First-principles data

- Li2HgSiSTe3 (Cm, monoclinic): HSE calculated band gap 1.58 eV
- Hf2SnS4Te2 (P3m1, trigonal), -1.6% biaxial strain in the (0001) plane: HSE06+D3(BJ) calculated band gap 0.00 eV
- Sc4AuAg2Cd (R-3m, rhombohedral), +1% uniaxial strain along [0001]: HSE calculated band gap 0.00 eV
- Sc2SeTe2 (R3m, rhombohedral), +2.4% biaxial strain in the (0001) plane, other dimensions held: HSE calculated band gap 1.29 eV